Computed values

| Formula | Symmetry | System | Method | Remark | Result |
|---|---|---|---|---|---|
| ScAl$_{3}$ | #221 | randomly placed interstitial H atoms, defect-to-lattice-site ratio 5.8:100, initialized at the site selected by a machine-learned force field | PBEsol | the interstitials may not be on their most stable site | shortest H–H distance 2.27 angstrom; minimum interatomic distance r$_{min}$ for H-Sc pairs 1.89 angstrom; minimum interatomic distance r$_{min}$ for H-Al pairs 1.80 angstrom; shortest Sc–Sc distance 4.02 angstrom; minimum interatomic distance r$_{min}$ for Sc-Al pairs 2.75 angstrom; shortest Al–Al distance 2.73 angstrom |
| NiSi$_{2}$ | #225 | randomly placed interstitial H atoms, defect-to-lattice-site ratio 12.1:100 | PBEsol | many defects may have changed form on relaxing; not fully relaxed | shortest H–H distance 2.52 angstrom; minimum interatomic distance r$_{min}$ for H-Ni pairs 1.53 angstrom; minimum interatomic distance r$_{min}$ for H-Si pairs 1.52 angstrom; shortest Ni–Ni distance 3.58 angstrom; minimum interatomic distance r$_{min}$ for Ni-Si pairs 2.21 angstrom; shortest Si–Si distance 2.34 angstrom |
| WC | #187 | randomly placed H atoms on C sites, 2.9 defects per 100 lattice sites, i.e. 6% of the C sublattice | PBEsol | - | shortest H–H distance 3.87 angstrom; minimum interatomic distance r$_{min}$ for H-C pairs 2.63 angstrom; minimum interatomic distance r$_{min}$ for H-W pairs 2.00 angstrom; shortest C–C distance 2.82 angstrom; minimum interatomic distance r$_{min}$ for C-W pairs 2.16 angstrom; shortest W–W distance 2.79 angstrom |
| Cu | Fm-3m | randomly placed interstitial H atoms, 2.9 per 100 lattice sites | PBEsol | - | shortest H–H distance 2.57 angstrom; minimum interatomic distance r$_{min}$ for H-Cu pairs 1.79 angstrom; shortest Cu–Cu distance 2.46 angstrom |
| Al$_{2}$Cu | #140 | randomly placed interstitial H atoms, defect-to-lattice-site ratio 6.2:100 | PBEsol | - | shortest H–H distance 2.18 angstrom; minimum interatomic distance r$_{min}$ for H-Cu pairs 3.05 angstrom; minimum interatomic distance r$_{min}$ for H-Al pairs 1.66 angstrom; shortest Cu–Cu distance 2.43 angstrom; minimum interatomic distance r$_{min}$ for Cu-Al pairs 2.46 angstrom; shortest Al–Al distance 2.66 angstrom |